Computed values

HfTi2 in P6/mmm, (10-11) surface by r²SCAN => surface formation energy 2.00 J/m^2